compound, case, method, transition-state interatomic distance of the H–Cl bond made in the reaction [angstrom], transition-state interatomic distance of the P–H bond broken in the reaction [angstrom], transition-state interatomic distance of the Ga–Cl bond broken in the reaction [angstrom], lower bound on the imaginary mode frequency at the first-order saddle point [cm^-1]
otherwise clean GaAs(001)-β2(2×4) surface, "reaction PH3(g) + Cl* → PH2* + HCl(g) (exchange with a surface group; the molecule's H atom bonds to the surface group's Cl atom, and the rest of the molecule stays on the surface) at a surface Ga atom at the trench's edge, H on an adjacent As, 2.55 nm² surface cell", r²SCAN+rVV10, 1.52, 1.86, 2.41, 640